Calculated properties

Bi2InSbTe6 (space group Imm2), (010) surface, 12.7 Å film by PBEsol => mean distance to the nearest neighbour 2.943 Å, shortest distance between two atoms 2.779 Å
Zr$_{6}$CuAs$_{2}$, (10$\bar{1}$0)-cut slab, thickness: approx. 13 Å, indexing: ordered cell, substitution: Nb for outermost Zr by PBEsol => mean distance to the nearest neighbour 2.706 Å, height between the outermost atoms 10.63 Å, distance from a replaced site to the nearest atom of the rest of the film 2.702 Å
Li$_{2}$RaSnSe$_{4}$(1 0 0) (space group I$\bar{4}$2m), d$_{slab}$ = 3.6 Å by HSE06 => mean distance to the nearest neighbour 2.565 Å, distance between the film's outermost nuclei 2.524 Å, shortest distance between two atoms 2.429 Å
Mn2Fe5Co (space group P-6m2), (11-20) surface, 3.7 Å film by PBEsol (remark: doubtful: the cells may differ in a second way, such as a distortion that only some of them made, so their differences needn't come from the stated change) => mean distance to the nearest neighbour 2.341 Å, distance between the film's outermost nuclei 2.904 Å, shortest distance between two atoms 2.315 Å
Ba$_{3}$ZnN$_{2}$O(1 1 0) (space group P4/mmm), d$_{slab}$ = 5.7 Å by HSE06 => mean distance to the nearest neighbour 2.232 Å, distance between the film's outermost nuclei 2.923 Å, shortest distance between two atoms 1.842 Å
InGa$_{2}$AlO$_{6}$(0 1 0) (space group C2/c), d$_{slab}$ = 9.0 Å by HSE06 => mean distance to the nearest neighbour 1.851 Å, distance between the film's outermost nuclei 8.737 Å, shortest distance between two atoms 1.764 Å
AgSbSe (space group Pnma), (010) surface, 6.4 Å film by r2SCAN => mean distance to the nearest neighbour 2.553 Å, distance between the film's outermost nuclei 4.678 Å, shortest distance between two atoms 2.518 Å
NaNdO$_{2}$(0 0 1) (space group I4$_{1}$/amd), d$_{slab}$ = 5.3 Å by PBEsol => mean distance to the nearest neighbour 2.291 Å, distance between the film's outermost nuclei 2.873 Å, shortest distance between two atoms 2.229 Å
HfTiNb2Ge2 (space group I4mm), (100) surface, 5.7 Å film by r2SCAN => mean distance to the nearest neighbour 2.673 Å, distance between the film's outermost nuclei 3.963 Å, shortest distance between two atoms 2.545 Å
La3MnGa3Ge2 (space group P-62m), (10-10) surface, 12.4 Å film by PBEsol (remark: not the ground state) => mean distance to the nearest neighbour 2.746 Å, distance between the film's outermost nuclei 11.07 Å, shortest distance between two atoms 2.659 Å
HfTiGe$_{4}$(0 1 0) (space group Amm2), d$_{slab}$ = 7.4 Å by PBEsol => mean distance to the nearest neighbour 2.598 Å, distance between the film's outermost nuclei 6.234 Å, shortest distance between two atoms 2.510 Å
scheelite-type LuPO$_{4}$(0 0 1), d$_{slab}$ = 13.7 Å by HSE06 => mean distance to the nearest neighbour 1.666 Å, distance between the film's outermost nuclei 12.75 Å, shortest distance between two atoms 1.531 Å
HfO2 (space group Pca21), (110) surface, 10.9 Å film by HSE06 => mean distance to the nearest neighbour 2.040 Å, distance between the film's outermost nuclei 9.389 Å, shortest distance between two atoms 1.940 Å
CsSnSb(11$\bar{2}$0) (space group P6$_{3}$mc), d$_{slab}$ = 4.5 Å by HSE06 => mean distance to the nearest neighbour 3.120 Å, distance between the film's outermost nuclei 3.471 Å, shortest distance between two atoms 2.783 Å
Pb$_{2}$CdSeTe$_{2}$(11$\bar{2}$0) (space group P3m1), d$_{slab}$ = 10.9 Å by HSE06 => mean distance to the nearest neighbour 2.849 Å, distance between the film's outermost nuclei 9.534 Å, shortest distance between two atoms 2.610 Å
Pt$_{2}$Ni(1 0 0) (space group I4/mmm), d$_{slab}$ = 5.4 Å by r2SCAN => mean distance to the nearest neighbour 2.471 Å, distance between the film's outermost nuclei 4.528 Å, shortest distance between two atoms 2.292 Å
NbCrS5 (space group P21/m), sheet, 2 layers by r2SCAN+rVV10 => mean distance to the nearest neighbour 2.292 Å, height between the outermost atoms 15.12 Å, mean spacing of the layers 7.843 Å
BiGaO3 (space group Pmc21), (010) surface, 17.6 Å film by HSE06 => mean distance to the nearest neighbour 1.950 Å, distance between the film's outermost nuclei 16.35 Å, shortest distance between two atoms 1.822 Å
NiAu2Zn, (110) film, about 8 Å thick, with Ag for the outermost Au by PBEsol => mean distance to the nearest neighbour 2.499 Å, height between the outermost atoms 6.174 Å, distance from a replaced site to the nearest atom of the rest of the film 2.641 Å
NaAlPo$_{2}$(1 0 1) (space group I4/mcm), d$_{slab}$ = 8.0 Å by PBEsol => mean distance to the nearest neighbour 2.815 Å, distance between the film's outermost nuclei 6.564 Å, shortest distance between two atoms 2.558 Å
IrSbAs(0 0 1) (space group P2$_{1}$/c), d$_{slab}$ = 11.7 Å by r2SCAN => mean distance to the nearest neighbour 2.471 Å, distance between the film's outermost nuclei 9.955 Å, shortest distance between two atoms 2.362 Å
Rb$_{2}$PdBr$_{4}$Cl$_{2}$(1 0 1) (space group I4/mmm), d$_{slab}$ = 11.8 Å by HSE06 => mean distance to the nearest neighbour 2.642 Å, distance between the film's outermost nuclei 9.008 Å, shortest distance between two atoms 2.316 Å
RhNi2Al3 (space group P4/mmm), (101) surface, 13.8 Å film by r2SCAN => mean distance to the nearest neighbour 2.461 Å, distance between the film's outermost nuclei 12.66 Å, shortest distance between two atoms 2.352 Å
Co$_{2}$PtNi$_{3}$(0001) (space group R$\bar{3}$m), d$_{slab}$ = 12.4 Å by r2SCAN => mean distance to the nearest neighbour 2.487 Å, distance between the film's outermost nuclei 10.46 Å, shortest distance between two atoms 2.471 Å
MoNi2 (space group I4/mmm), (001) surface, 5.4 Å film by r2SCAN => mean distance to the nearest neighbour 2.558 Å, distance between the film's outermost nuclei 3.564 Å, shortest distance between two atoms 2.558 Å
Hf$_{6}$Si$_{2}$P(10$\bar{1}$0) (space group P$\bar{6}$2m), d$_{slab}$ = 6.2 Å by r2SCAN => mean distance to the nearest neighbour 2.686 Å, distance between the film's outermost nuclei 4.666 Å, shortest distance between two atoms 2.609 Å
AgBSe2 (space group P-1), sheet, 2 layers by HSE06+D3 => mean distance to the nearest neighbour 2.077 Å, height between the outermost atoms 9.298 Å, mean spacing of the layers 6.091 Å
ZrSSe(0 1 0) (space group Pnma), d$_{slab}$ = 3.8 Å by HSE06 => mean distance to the nearest neighbour 2.433 Å, distance between the film's outermost nuclei 2.975 Å, shortest distance between two atoms 2.382 Å
SrMgPdSi$_{2}$(1 0 0) (space group I$\bar{4}$m2), d$_{slab}$ = 6.3 Å by r2SCAN => mean distance to the nearest neighbour 2.602 Å, distance between the film's outermost nuclei 4.671 Å, shortest distance between two atoms 2.318 Å
MoCo$_{2}$Al(1 1 0) (space group P4/mmm), d$_{slab}$ = 3.8 Å by r2SCAN => mean distance to the nearest neighbour 2.439 Å, distance between the film's outermost nuclei 2.237 Å, shortest distance between two atoms 2.434 Å
Hf$_{2}$FeIn(1 1 0) (space group P4/mmm), d$_{slab}$ = 10.7 Å by r2SCAN => mean distance to the nearest neighbour 2.709 Å, distance between the film's outermost nuclei 8.835 Å, shortest distance between two atoms 2.500 Å
Fe$_{3}$PtNi$_{2}$(1 1 0) (space group P4/mmm), d$_{slab}$ = 7.3 Å by r2SCAN => mean distance to the nearest neighbour 2.467 Å, distance between the film's outermost nuclei 5.805 Å, shortest distance between two atoms 2.385 Å